Simulation summary

Calculations on Zr₅C₄ (R3̄m, no. 166) with r2SCAN yield a V/N of 14.6 Å^3/atom.
With r2SCAN, we obtain for CaSn₂F₉ (P1, no. 1) a V/N of 16.9 Å^3/atom.